HSE06 predicts that a Cl_Ni⁰ center in Fr2NiCl6 [Fm-3m, no. 225] (36-atom supercell, elemental reference states) (remark: doubtful: it includes the strain energy of another functional's geometry) has a formation energy of 6.97 eV.
r2SCAN predicts that a Vac_I⁰ center in Cs2NbCl4I2 [I4/mmm, no. 139] (36-atom supercell, elemental reference states) has a formation energy of 2.24 eV.
r2SCAN gives a Vac_Y⁰ center (site 2 of 2) in Y3Au7Ga4 [P-1, no. 2] (28-atom supercell, elemental reference states) a formation energy of 3.47 eV.
PET-OMAD-S (machine-learned potential) predicts that a Vac_B⁰ center in Ca3Ir2B [C2/c, no. 15] (24-atom supercell, elemental reference states) has a formation energy of 1.32 eV.
PBEsol gives a H_i⁰ center in ordered KNaS0.5Se0.5 [P4mm, no. 99] (24-atom supercell, elemental reference states) a formation energy of 1.74 eV.
rVV10 predicts that a B_i⁰ center in laitakarite (Bi4Se2S) (28-atom supercell, elemental reference states) has a formation energy of 2.53 eV.
PBEsol predicts that an Ag_Cu⁰ center (next to 12 Cu) in Ag4Cu3 [R-3m, no. 166] (Ag-rich case, periodic cell with 28 atoms) has a formation energy of 0.18 eV.
PBEsol gives a Vac_S⁰ center (site 2 of 2) in YAgS2 [C2/m, no. 12] (32-atom supercell, elemental reference states) a formation energy of 3.06 eV.
PET-MAD-S 1.6 (machine-learned potential) gives a neutral Zr-on-Sc antisite (9-fold site) in Sc2Zr2BiAs [I4mm] (30-atom cell, from the pure elements) a formation energy of 0.26 eV.
PBEsol gives an In_i⁰ center in Zr2Rh2In [P4/mbm, no. 127] (30-atom supercell, elemental reference states) (remark: doubtful) a formation energy of 2.24 eV.
r²SCAN+SOC gives a neutral K vacancy in K2Li2HfSe4 [C2/m] (27-atom cell, from the pure elements) (remark: doubtful: it includes the strain energy of another functional's geometry) a formation energy of 3.26 eV.
HSE06 gives a C_i⁰ center in Pt3Au [R-3m, no. 166] (Pt-rich case, periodic cell with 36 atoms) (remark: doubtful: it includes the strain energy of another functional's geometry) a formation energy of 1.35 eV.
HSE06 gives a Vac_Hf⁰ center (next to 10 Hf and 3 Te) in Hf3Te [P1, no. 1] (Hf-rich case, periodic cell with 32 atoms) (remark: doubtful: it includes the strain energy of another functional's geometry) a formation energy of 2.33 eV.
BEEF-vdW predicts that a Vac_N⁰ center (site 1 of 4) in ordered In2.5Al0.5N2As [P3m1, no. 156] (36-atom supercell, elemental reference states) (remark: doubtful: it includes the strain energy of another functional's geometry) has a formation energy of 0.16 eV.
r2SCAN gives a neutral Mn vacancy (next to 2 Ga, 5 Ge and 6 Mn) in Mn4GaGe3 [R3] (32-atom cell, from the pure elements) (remark: doubtful: it includes the strain energy of another functional's geometry) a formation energy of 0.96 eV.
PBEsol predicts that a neutral Pu vacancy in PuCl3 [P63/m] (24-atom cell, Pu-rich) (remark: doubtful) has a formation energy of 6.67 eV.
PBEsol gives a Vac_N⁰ center in In3NP2 [P3m1, no. 156] (24-atom supercell under +0.8% (0001) biaxial strain ({111} of the parent cubic lattice), pure-element chemical potentials) (remark: doubtful) a formation energy of 0.15 eV.
PBEsol predicts that a Va_Rh⁰ center in VRhSb [F-43m, no. 216] (24-atom supercell, elemental reference states) has a formation energy of 1.63 eV.
PBEsol+D3(BJ) gives a C_i⁰ center in Ag5Al7 [Pm, no. 6] (Al-rich case, periodic cell with 24 atoms) (remark: doubtful: it includes the strain energy of another functional's geometry) a formation energy of 1.26 eV.
LDA gives a Vac_Sb⁰ center in InB4PSb4 [I-4, no. 82] (30-atom supercell, elemental reference states) (remark: doubtful: it includes the strain energy of another functional's geometry) a formation energy of 2.11 eV.
r2SCAN gives a Co_Li⁰ center in LiZrCoGe [F-43m, no. 216] (32-atom supercell, elemental reference states) a formation energy of 0.78 eV.
HSE06 predicts that a Si_i⁰ center in langasite Ba3Fe3Si2TaO14 (46-atom supercell, elemental reference states) (remark: not the ground state; doubtful: it includes the strain energy of another functional's geometry) has a formation energy of -1.40 eV.
OFR2 predicts that a Mo_Zr⁰ center (12-fold site) in Zr4MoIn3 [P4/mmm, no. 123] (32-atom supercell, elemental reference states) (remark: doubtful: it includes the strain energy of another functional's geometry) has a formation energy of 2.12 eV.
PBEsol predicts that a Vac_Cu⁰ center in NiCu2Al4 [I4/mmm, no. 139] (28-atom supercell, elemental reference states) has a formation energy of 0.46 eV.